Simulation summary

C4F12P2 (space group No. 2) | rVV10 | shear modulus (VRH average): 5.44 GPa | Hill Young's modulus E_H: 14.18 GPa | isotropic Poisson ratio (VRH): 0.303
ordered TaW0.5Mo0.5P2 (space group No. 25) | MACE-MPA-0 (machine-learned potential) | shear modulus (VRH average): 128.8 GPa | Hill Young's modulus E_H: 323.1 GPa | isotropic Poisson ratio (VRH): 0.255 | polycrystalline longitudinal sound velocity: 6.026 km s⁻¹ | transverse sound velocity v_t of the polycrystalline aggregate: 3.458 km s⁻¹ | Debye characteristic temperature from elastic data: 466.2 K
Sc4GeO8 (space group No. 12) | MACE-MPA-0+D3(BJ) (machine-learned potential) | shear modulus (VRH average): 51.57 GPa | Hill Young's modulus E_H: 135.1 GPa | highest Γ-point phonon frequency of the simulation cell: 682.6 cm⁻¹ | isotropic Poisson ratio (VRH): 0.310 | polycrystalline longitudinal sound velocity: 6.796 km s⁻¹ | transverse sound velocity v_t of the polycrystalline aggregate: 3.567 km s⁻¹
rhombohedral β-CuCNS | PET-OMAD-S (machine-learned potential) | shear modulus (VRH average): 17.29 GPa | Hill Young's modulus E_H: 46.82 GPa | C11: 59.65 GPa | C12: 31.27 GPa | C13: 37.96 GPa | C33: 224.3 GPa
Pd2Ga3 (space group No. 164) | MACE-MPA-0 (machine-learned potential) | shear modulus (VRH average): 32.96 GPa | Hill Young's modulus E_H: 89.27 GPa | C11: 139.1 GPa | C12: 73.36 GPa | C13: 78.01 GPa | C33: 193.9 GPa
Ga5NP4 (space group No. 82) | GFN1-xTB (tight binding) | shear modulus (VRH average): 40.44 GPa | Hill Young's modulus E_H: 102.0 GPa | C11: 117.7 GPa | C12: 43.86 GPa | C13: 52.52 GPa | C33: 108.4 GPa
TiNb2N3 (space group No. 186) | PET-OMAD-S (machine-learned potential) | shear modulus (VRH average): 44.10 GPa | Hill Young's modulus E_H: 124.0 GPa | C11: 250.2 GPa | C12: 185.8 GPa | C13: 196.4 GPa | C33: 370.0 GPa
PtNi2Co3 (space group P4/mmm) | EAM (force field) | shear modulus (VRH average): 63.00 GPa | Hill Young's modulus E_H: 169.5 GPa | C11: 280.6 GPa | C12: 110.5 GPa | C13: 163.8 GPa | C33: 209.9 GPa
Ag2CdGeS2TeSe (space group No. 1) | PET-MAD-S 1.6 (machine-learned potential) | shear modulus (VRH average): 14.28 GPa | Hill Young's modulus E_H: 38.76 GPa | highest Γ-point phonon frequency of the simulation cell: 344.5 cm⁻¹ | mixing energy relative to Ag2CdGeS2Te2 and Ag2CdGeS2Se2 in the C2 structure: 2.182 meV/atom | isotropic Poisson ratio (VRH): 0.357 | polycrystalline longitudinal sound velocity: 3.442 km s⁻¹
LiCuSi4P6 (space group No. 8) | PET-MAD-S 1.6 (machine-learned potential) | shear modulus (VRH average): 43.80 GPa | Hill Young's modulus E_H: 110.6 GPa | highest Γ-point phonon frequency of the simulation cell: 514.1 cm⁻¹ | mixing energy relative to CuSi2P3 and LiSi2P3 in the Imm2 structure: 6.400 meV/atom | isotropic Poisson ratio (VRH): 0.263 | polycrystalline longitudinal sound velocity: 6.989 km s⁻¹
Cd5HgSTe5 (space group P3m1) | Stillinger-Weber (force field) | shear modulus (VRH average): 20.86 GPa | Hill Young's modulus E_H: 54.24 GPa | C11: 74.56 GPa | C12: 32.31 GPa | C13: 28.80 GPa | C33: 78.76 GPa
ordered Na0.5Cs0.5CaCl3 (space group No. 146) | GGA-PBEsol | shear modulus (VRH average): 10.25 GPa | Hill Young's modulus E_H: 27.01 GPa | C11: 37.79 GPa | C12: 17.51 GPa | C13: 19.11 GPa
LaFe2Si (space group R-3m) | HISS (remark: doubtful) | shear modulus (VRH average): 25.41 GPa | Hill Young's modulus E_H: 68.57 GPa | C11: 161.1 GPa | C12: 62.81 GPa | C13: 32.38 GPa | C33: 120.4 GPa
TaTi3C2N2 (space group No. 187) | PET-OMat-S (machine-learned potential) | shear modulus (VRH average): 120.0 GPa | Hill Young's modulus E_H: 309.3 GPa | C11: 468.0 GPa | C12: 155.1 GPa | C13: 120.6 GPa | C33: 471.4 GPa
In3Al4P3As4 (space group R3m) | PET-OMAD-S (machine-learned potential) | shear modulus (VRH average): 31.70 GPa | Hill Young's modulus E_H: 82.02 GPa | C11: 114.2 GPa | C12: 45.25 GPa | C13: 37.25 GPa | C33: 128.2 GPa
EuRhGa (space group P4/nmm) | MACE-MPA-0 (machine-learned potential) | shear modulus (VRH average): 26.76 GPa | Hill Young's modulus E_H: 68.47 GPa | C11: 101.4 GPa | C12: 39.72 GPa | C13: 31.40 GPa | C33: 68.69 GPa